Calculated properties

Task: estimate the DFT (r2SCAN) result for CaInN (P4/nmm).
Answer: volume 18.3 Å3/atom